Calculated properties

1. ZrSiO₄ glass, reaction Zr-O + NH3 → Zr-NH2 + H-O of one molecule with one Zr-O bond, in the reaction product formed at one typical 1.99 Å bond, where the attacked Zr had 6 O ligands and the departing O bound 3 Zr at 107° and 119° to that bond: r²SCAN+rVV10 (remark: a learned potential made the glass; other bonds change too; the attacked bond doesn't fully break) Bader charge of the attacked Zr 2.66 e, Bader charge of the leaving O -1.36 e, Bader charge of the molecule's N -1.41 e, Bader charge of the transferred H 0.64 e
2. clausthalite (lead selenide), Si at an interstitial site (Siᵢ): HSE06 + a hydrogenic model with r²SCAN's band mass (remark: a lower state may be missing; spin-orbit coupling matters here, and is left out; this method missed its lab check) transition level above valence band (+2/+1) 0.72 eV, transition level below conduction band (+2/+1) 0.00 eV, transition level above valence band (+1/0) 0.72 eV, transition level below conduction band (+1/0) 0.00 eV
3. a-In–Ga–Zn–O with cation ratio In:Ga:Zn = 5:1:6, O atom (bonded to 2 In and 2 Zn; to 1 In and 3 Zn without the defect; 2.81 Å from the defect) at an O vacancy (charge 0; the missing O was bonded to 1 In and 2 Zn; nearest metals In at 1.3 Å, Zn at 1.7 Å, Zn at 2.7 Å, Zn at 2.8 Å and Zn at 3.2 Å): HSE06 on r²SCAN geometries (remark: such values missed their lab check; a learned potential made the glass; includes a lasting rearrangement of the glass) quadrupole coupling C_Q of ¹⁷O -1.49 MHz
4. beta-silicon nitride, Rh at an interstitial site (Rhᵢ), charge -2, spin 1/2, about C3h symmetry, nucleus: Si with 4 N at 1.72 to 1.74 Å, 6.05 Å from the atom with the most spin, mean of 6 alike: r²SCAN on HSE06 geometries (remark: this charge is never the stable one; the isotropic part lacks core polarization) isotropic ²⁹Si hyperfine coupling a -3.20 MHz, axial ²⁹Si hyperfine coupling b (A∥ = a + 2b) -0.04 MHz
5. gaseous VOF2, name: difluorooxovanadium: binary-encounter-Bethe (BEB) theory on G0W0 levels//ωB97X-D3(BJ) (remark: not checked against measurements) electron-impact ionization rate coefficient (Maxwellian electrons, kT = 2 eV) 4e-17 m³/s, electron-impact ionization rate coefficient (Maxwellian electrons, kT = 3 eV) 5.2e-16 m³/s, electron-impact ionization rate coefficient (Maxwellian electrons, kT = 5 eV) 4.9e-15 m³/s, electron-impact ionization rate coefficient (Maxwellian electrons, kT = 10 eV) 3.4e-14 m³/s
6. tetragonal polymorph of ZrO₂ (P42/nmc) with 6.25% of its cation sites taken by Zn and 6.25% by W, 0 GPa, Zr₂₈Zn₂W₂O₆₄ quasirandom supercell, single configuration: HSE06 (remark: the same calculation in r2SCAN+rVV10 missed its lab check; the tetragonal cell is distorted, and is tetragonal only on average) mean static permittivity (at fixed strain) 45.4, lowest principal static permittivity (at fixed strain) 19.8, middle principal static permittivity (at fixed strain) 46.5, highest principal static permittivity (at fixed strain) 69.9
7. siloxane-terminated α-quartz SiO₂(0001) surface, Hf atom (in Cl3Hf; bonded to 3 Cl, and to 3 O of the surface) of the adsorbed product of the step HfCl4 → HfCl3* + Cl*, surface coverage 0.70 nm⁻²: r²SCAN ΔSCF on r²SCAN+rVV10 geometries (remark: its lab check passed, but had no case like this; its calibration, in a metal, may not carry over; the product may have lower forms; less sure for a transition metal in a compound) core-level Hf 4f7/2 binding energy (from the vacuum level of the adsorbate-free surface, calibrated to one measured line) 23.05 eV
8. glassy HfF₄, ligand transfer F* + SiBr4 → Br* + SiFBr3, which hands Br to a top Hf atom (originally bonded to 6 F), 1.39 nm^2 surface supercell: ωB97M-V//r²SCAN+rVV10 (remark: not checked against measurements; one site of one small amorphous model) adsorption energy before reaction (negative if bound) -0.67 eV, reaction energy (from the separated reactants to the separated products) -0.37 eV, reaction energy (from the separated reactants to the adsorbed products, before desorption) -0.87 eV, desorption energy of the gaseous product 0.50 eV
9. reaction 1/2 [RuCl2(CO)3]2(g) + 5/3 Al(C2H5)3(g) → RuAl(s) + 2/3 AlCl3(g) + 5 C2H4(g) + 3 CO(g) + 5/2 H2(g): rev-vdW-DF2 (remark: this method missed its lab check, putting depositions too far uphill) electronic reaction energy 4.33 eV, reaction free energy with each gas at 1 bar (200 °C) -2.36 eV, reaction free energy with each gas at 1 bar (300 °C) -3.56 eV, reaction free energy with each gas at 1 bar (400 °C) -4.74 eV
10. SiH(N(CH₃)₂)3(g) + SiH₂Cl₂(g) → SiCl(N(CH₃)₂)3(g) + SiH₃Cl(g): ωB97M-V//ωB97X-D3(BJ) Eckart tunneling factor at the highest transition state (100 °C) 1, Eckart tunneling factor at the highest transition state (200 °C) 1, Eckart tunneling factor at the highest transition state (300 °C) 1, Eckart tunneling factor at the highest transition state (400 °C) 1
11. tantalum nitride (TaN) (P6̄2m), V_N–Br complex: r2SCAN (remark: not checked against measurements; the small cell strains the interstitial, raising its energy) log10 of the vacancies per host atom needed to trap half of the Br (100 °C) -48.5, log10 of the vacancies per host atom needed to trap half of the Br (400 °C) -26.8, log10 of the vacancies per host atom needed to trap half of the Br (800 °C) -16.8
12. gaseous Fe(CO)4(NMe3)⁻, doublet, in loosely held pieces, anion of: tetracarbonyl(trimethylamine)iron: ωB97X-D3(BJ) Hirshfeld charge on the Fe atom -0.15 e, Hirshfeld spin population on the Fe atom 0.82